Calculated properties

Compound, Space group, Functional, Energy of mixing from CdAl2Se4 and ZnAl2Se4 in the I-4 structure [meV/atom]
Al4CdZnSe8, #5, PBEsol+D3, 4.098